Calculated properties

gas-phase ion-pair formation e⁻ + Ge(NMe2)4 → Ge(NMe2)3⁻ + NMe2⁺ (rearranged) + e⁻ by PBE0-D3(BJ)//ωB97X-D3(BJ) (remark: not checked against measurements) → thermochemical reaction threshold ΔE(0 K) 7.10 eV
gas-phase ion-pair formation e⁻ + Cu(acac)(NMe3) → Cu(acac)⁻ + NMe3⁺ + e⁻, acac: acetylacetonato by ωB97M-V//ωB97X-D3(BJ) (remark: not checked against measurements) → thermochemical reaction threshold ΔE(0 K) 8.70 eV
gas-phase dissociative ionization e⁻ + BMe(NMe2) → BMe + NMe2⁺ (rearranged) + 2 e⁻ by ωB97M-V//ωB97X-D3(BJ) (remark: not checked against measurements) → thermochemical reaction threshold ΔE(0 K) 9.77 eV
gas-phase ion-pair formation e⁻ + CuCp(NH3) → Cu(NH3)⁺ + Cp⁻ + e⁻ by CCSD(T)//ωB97X-D3(BJ) (remark: not checked against measurements) → thermochemical reaction threshold ΔE(0 K) 7.55 eV
gas-phase dissociative ionization e⁻ + W(CO)4(PMe3) → W(CO)3(PMe3)⁺ + CO + 2 e⁻ by B2GP-PLYP-D3(BJ)//ωB97X-D3(BJ) (remark: not checked against measurements) → thermochemical reaction threshold ΔE(0 K) 9.31 eV
the gas-phase dissociative ionization e⁻ + InPhCl2 → InCl2 + Ph⁺ + 2 e⁻ by CCSD(T)//ωB97X-D3(BJ) (remark: not checked against measurements) → thermochemical reaction threshold ΔE(0 K) 11.42 eV
gas-phase dissociative ionization e⁻ + ZrCp(NH2)2 → ZrCp(NH2)⁺ + NH2 + 2 e⁻ by CCSD(T)//ωB97X-D3(BJ) (remark: not checked against measurements) → thermochemical reaction threshold ΔE(0 K) 10.19 eV
gas-phase ion-pair formation e⁻ + Mo(NtBu)(NMe2)2 → Mo(NtBu)(NMe2)⁻ + NMe2⁺ (rearranged) + e⁻ by ωB97M-V//ωB97X-D3(BJ) (remark: not checked against measurements; a ground state's spin is unsure) → thermochemical reaction threshold ΔE(0 K) 8.00 eV
gas-phase dissociative electron attachment e⁻ + Sc(SiMe3)Cl2 → Sc(SiMe3)Cl + Cl⁻ by CCSD(T)//ωB97X-D3(BJ) (remark: not checked against measurements) → thermochemical reaction threshold ΔE(0 K) 1.84 eV
gas-phase dissociative electron attachment e⁻ + CuF(hfac) → CuF + hfac⁻, hfac: hexafluoroacetylacetonato by r2SCAN-D4//ωB97X-D3(BJ) (remark: not checked against measurements) → thermochemical reaction threshold ΔE(0 K) -0.32 eV
the gas-phase dissociative electron attachment e⁻ + TiF4(OH2) → TiF4⁻ + H2O by CCSD(T)//ωB97X-D3(BJ) (remark: not checked against measurements; some of this molecule's thresholds have a large triples correction) → thermochemical reaction threshold ΔE(0 K) -1.14 eV
the gas-phase dissociative ionization e⁻ + AsMe2(NiPr2) → AsMe(NiPr2) + CH3⁺ + 2 e⁻ by PBE0-D3(BJ)//ωB97X-D3(BJ) (remark: not checked against measurements) → thermochemical reaction threshold ΔE(0 K) 12.54 eV
gas-phase dissociative ionization e⁻ + SbMe2(NHtBu) → SbMe2 + NHtBu⁺ (rearranged) + 2 e⁻ by ωB97M-V//ωB97X-D3(BJ) (remark: not checked against measurements) → thermochemical reaction threshold ΔE(0 K) 7.45 eV
gas-phase dissociative ionization e⁻ + Sn(tBu)(NMe2) → Sn(tBu) + NMe2⁺ (rearranged) + 2 e⁻ by r2SCAN-D4//ωB97X-D3(BJ) (remark: not checked against measurements) → thermochemical reaction threshold ΔE(0 K) 8.49 eV
HfCl3⁻-forming DEA pathway of gaseous HfCl3(hmds), e⁻ + HfCl3(hmds) → HfCl3⁻ + hmds, hmds: bis(trimethylsilyl)amido by ωB97M-V//ωB97X-D3(BJ) (remark: not checked against measurements) → thermochemical reaction threshold ΔE(0 K) 3.72 eV
the gas-phase dissociative electron attachment e⁻ + Te(NEt2)(OH) → Te(OH) + NEt2⁻ by PBE0-D3(BJ)//ωB97X-D3(BJ) (remark: not checked against measurements) → thermochemical reaction threshold ΔE(0 K) 1.31 eV
gas-phase dissociative ionization e⁻ + Mo(vtms)(CO)5 → Mo(vtms)(CO)4 + CO⁺ + 2 e⁻, vtms: vinyltrimethylsilane by r2SCAN-D4//ωB97X-D3(BJ) (remark: not checked against measurements; a structure keeps a stray imaginary mode) → thermochemical reaction threshold ΔE(0 K) 15.23 eV
gas-phase dissociative electron attachment e⁻ + Zr(NHMe)(NMe2)3 → Zr(NHMe)(NMe2)2 + NMe2⁻ by PBE0-D3(BJ)//ωB97X-D3(BJ) (remark: not checked against measurements) → thermochemical reaction threshold ΔE(0 K) 3.20 eV
gas-phase DEA channel Cr(CO)5(PF3) + e⁻ → Cr(CO)5⁻ + PF3 by r2SCAN-D4//ωB97X-D3(BJ) (remark: not checked against measurements) → thermochemical reaction threshold ΔE(0 K) -0.62 eV
the gas-phase dissociative ionization e⁻ + SbCl2(NEt2) → SbCl(NEt2) + Cl⁺ + 2 e⁻ by PBE0-D3(BJ)//ωB97X-D3(BJ) (remark: not checked against measurements) → thermochemical reaction threshold ΔE(0 K) 16.45 eV
the gas-phase dissociative electron attachment e⁻ + AcOnBu → CH3CH2CH2CHOC(O)CH3⁻ + H, parent molecule: butyl acetate by CCSD(T)//ωB97X-D3(BJ) (remark: not checked against measurements) → thermochemical reaction threshold ΔE(0 K) 3.59 eV
gas-phase ion-pair formation e⁻ + SiF3(hmds) → SiF2(hmds)⁺ (rearranged) + F⁻ + e⁻, hmds: bis(trimethylsilyl)amido by r2SCAN-D4//ωB97X-D3(BJ) (remark: not checked against measurements) → thermochemical reaction threshold ΔE(0 K) 9.05 eV
gas-phase dissociative ionization e⁻ + CuF(hfac) → Cu(hfac) + F⁺ + 2 e⁻, hfac: hexafluoroacetylacetonato by ωB97M-V//ωB97X-D3(BJ) (remark: not checked against measurements; the double hybrid and the other functionals disagree) → thermochemical reaction threshold ΔE(0 K) 21.07 eV
gas-phase process Ru(CO)4·py + e⁻ → Ru(CO)4⁻ + py⁺ + e⁻, py: pyridine by B2GP-PLYP-D3(BJ)//ωB97X-D3(BJ) (remark: not checked against measurements) → thermochemical reaction threshold ΔE(0 K) 8.34 eV
gas-phase dissociative ionization e⁻ + YCl3(NMe3) → YCl2(NMe3)⁺ + Cl + 2 e⁻ by PBE0-D3(BJ)//ωB97X-D3(BJ) (remark: not checked against measurements) → thermochemical reaction threshold ΔE(0 K) 11.01 eV
gas-phase dissociative electron attachment e⁻ + Cr(CO)5(CNMe) → Cr(CO)5 + CNMe⁻ (as loosely held pieces), CNMe: methyl isocyanide by B2GP-PLYP-D3(BJ)//ωB97X-D3(BJ) (remark: not checked against measurements) → thermochemical reaction threshold ΔE(0 K) 2.46 eV
electron-impact ionization of gaseous NbCl5(py) releasing the atomic ion Cl⁺ and leaving neutral NbCl4(py), with 2 outgoing electrons, py: pyridine by PBE0-D3(BJ)//ωB97X-D3(BJ) (remark: not checked against measurements) → thermochemical reaction threshold ΔE(0 K) 15.91 eV
gas-phase dissociative electron attachment e⁻ + CoCp(C2Me2)(CO) → Co(C2Me2)(CO)⁻ + Cp, C2Me2: 2-butyne by PBE0-D3(BJ)//ωB97X-D3(BJ) (remark: not checked against measurements; the double hybrid and the other functionals disagree; a ground state's spin is unsure) → thermochemical reaction threshold ΔE(0 K) 2.09 eV
gas-phase dissociative ionization e⁻ + PMe2(OiPr) → PMe(OiPr) + CH3⁺ + 2 e⁻ by r2SCAN-D4//ωB97X-D3(BJ) (remark: not checked against measurements) → thermochemical reaction threshold ΔE(0 K) 12.88 eV
gas-phase dissociative ionization e⁻ + AsMe2(SiMe3) → AsMe2⁺ + SiMe3 + 2 e⁻ by r2SCAN-D4//ωB97X-D3(BJ) (remark: not checked against measurements) → thermochemical reaction threshold ΔE(0 K) 10.60 eV
gas-phase dissociative ionization e⁻ + Sb(OH)(OiPr)2 → Sb(OiPr)2 + OH⁺ + 2 e⁻ by PBE0-D3(BJ)//ωB97X-D3(BJ) (remark: not checked against measurements) → thermochemical reaction threshold ΔE(0 K) 16.66 eV
gas-phase dissociative electron attachment e⁻ + Sn(MeCp)2 → Sn(MeCp)⁻ (rearranged) + MeCp by r2SCAN-D4//ωB97X-D3(BJ) (remark: not checked against measurements) → thermochemical reaction threshold ΔE(0 K) 1.61 eV